the gas-phase ion-pair formation e⁻ + SnF2(OH) → SnF(OH)⁺ + F⁻ + e⁻ by PBE0-D3(BJ)//ωB97X-D3(BJ) (remark: not checked against measurements) → thermodynamic energy threshold E_thr at 0 K 9.56 eV
C2H6(a) → 2 CH3(a) over the Al/Ni-terminated NiAl(110) facet by r²SCAN+rVV10//rev-vdW-DF2 (remark: not checked against measurements) → surface reaction energy ΔE, each adsorbate in its own cell 0.72 eV